First-principles data

NaTlTe2 in P-6m2 by GGA-PBEsol -> electronic density of states near the Fermi level (within about 0.2 eV) 0.194 states/eV per atom, mean carrier speed at the Fermi energy 3.905 10⁵ m/s
ScZrInGa in P4mm by HISS -> electronic density of states near the Fermi level (within about 0.2 eV) 0.566 states/eV per atom
Cu1 Mo5 Nb1 Pt1 in Pmm2 by optB88-vdW -> electronic density of states near the Fermi level (within about 0.2 eV) 1.080 states/eV per atom
In1 Li2 Rh1 in F-43m by HSE -> electronic density of states near the Fermi level (within about 0.2 eV) 0.300 states/eV per atom, mean carrier speed at the Fermi energy 8.983 10⁵ m/s
Ag1 W4 in I4/m by r²SCAN (remark: doubtful: the average over energy may be far from the value at the Fermi level itself, and can even change the other way) -> electronic density of states near the Fermi level (within about 0.2 eV) 0.715 states/eV per atom
B4 Cu1 Ti3 in Pmmm by r²SCAN+rVV10 -> electronic density of states near the Fermi level (within about 0.2 eV) 0.342 states/eV per atom
Ag1 Cd1 Zr4 in P4/mmm by DFT-LDA -> electronic density of states near the Fermi level (within about 0.2 eV) 0.970 states/eV per atom
Cu2 Mg1 Ta1 in Fm-3m by BEEF-vdW -> electronic density of states near the Fermi level (within about 0.2 eV) 0.514 states/eV per atom, mean carrier speed at the Fermi energy 4.668 10⁵ m/s, G_H 57.87 GPa, modulus of elasticity (Hill average) 150.3 GPa, elastic stiffness coefficient c11 167.3 GPa, elastic stiffness coefficient c12 103.0 GPa